First-principles data

tetragonal Tl₂InBr₅ [No. 107]; r2SCAN+rVV10; electron density-of-states effective mass 0.53 m₀; Nc at 300 K 9.8e+18 cm⁻³; energy of the next conduction band above the lowest one 2.05 eV; effective mass (holes) 2.7 m₀; DOS effective mass m*_DOS (holes) 8.4 m₀; valence band effective density of states Nv at 300 K 6.1e+20 cm⁻³